According to PBE, a (001)-oriented surface of Mn (elemental manganese) (space group Fm-3m, cubic) (14.0-Å-thick slab) (remark: doubtful) has a mean distance to the nearest neighbour of 2.445 Å, a distance between the film's outermost nuclei of 12.12 Å and a shortest distance between two atoms of 2.414 Å.

According to r²SCAN, a (10-10)-oriented surface of hexagonal close-packed lanthanum metal (15.9-Å-thick slab) (remark: doubtful: the k-mesh, or the interpolation on it, may be too coarse) has a density of states within about 0.2 eV of the Fermi level of 1.630 states/eV per atom.

At the r²SCAN level, AlGaH6 (space group Imma) shows a formation energy of 0.11 eV/atom.

According to r²SCAN, aluminum indium nitride (Al5InN6) (space group C2/m, monoclinic) has a formation energy of -1.11 eV/atom.

At the PET-MAD-S 1.6+D3(BJ) (machine-learned potential) level, a (11-20)-oriented surface of CuPt-ordered GaInSb2 (8.9-Å-thick slab) shows a surface energy of 0.59 J/m2.

At the r²SCAN level, a neutral O interstitial in C15 HfFe2 (space group Fd-3m) (24-atom cell) shows a density of states within about 0.4 eV of the Fermi level of 0.485 states/eV per atom, a spin polarisation near the Fermi level of -8.87 %, a net spin moment of the cell of 29.71 μB and a largest spin moment on one atom of 2.485 μB.

At the PBE+SOC level, L12 ZrIr3 (space group Pm-3m) shows a density of states within about 0.2 eV of the Fermi level of 0.738 states/eV per atom and a mean Fermi velocity of 4.677 10⁵ m/s.

At the SevenNet-0 (machine-learned potential) level, mercury magnesium telluride (HgMg4Te5) (space group I-4, tetragonal) shows a volume of 35.0 Å³/atom.

According to SCAN, Al2GaIn5P6Sb2 (space group Pm, monoclinic) has a volume of 25.5 Å³/atom.

At the LDA level, Sn2Ge2Se2STe (space group Pm, monoclinic) shows a volume of 23.9 Å³/atom.

When PbS (Fm-3m) is measured, the ionisation energy is 5 eV (photoemission threshold). At the PBEsol level, a (110)-oriented surface of galena (lead monosulfide) (4.2-Å-thick slab) shows an ionization potential of 4.89 eV.

According to PBE, hafnium tungsten bismuth antimonide (Hf3W3BiSb) (space group R3, rhombohedral) has a density of 15.20 g/cm³, a mean distance to the nearest neighbour of 2.739 Å, a mean distance from Sb to its 12 nearest neighbours of 2.997 Å and a mean distance from Bi to its 12 nearest neighbours of 3.009 Å.

At the PBE level, As_{Ge} (site 1 of 5) in Si6CGe5 (space group P3m1, trigonal) (1 of 15 replaced) shows a lattice constant a of 3.840 Å, a lattice constant c of 18.78 Å, a mean distance from the doped site to its 4 nearest neighbours of 2.425 Å and a change in volume per atom of 0.049 %.

At the LAK level, Sc2TiSiO7 (space group Cm) (remark: doubtful: it includes the strain energy of another functional's geometry) shows an energy of mixing from Sc2Si2O7 and Sc2Ti2O7 in the C2/m structure of 12.02 meV/atom.

At the r2SCAN+rVV10 level, neutral P_{Al} in indium aluminum phosphide (InAlP2) (space group P-4m2, tetragonal) (32-atom simulation cell, with respect to the elemental phases) shows a formation energy of 3.53 eV.

According to PBEsol, a (100)-oriented surface of cobalt nickel silicide (Co2NiSi6) (space group Immm, orthorhombic) (5.7-Å-thick slab) has a density of states within about 0.2 eV of the Fermi level of 0.494 states/eV per atom.